First-principles data

amorphous InGaZnO4 (cooled at 270 K/ps), In atom (bonded to 6 O at 2.07 to 2.35 Å), defect-free, quenched sample 1; r2SCAN with semicore states (remark: such values missed their lab check, which had only other elements; a learned potential made the glass); quadrupole coupling C_Q of ¹¹⁵In -327 MHz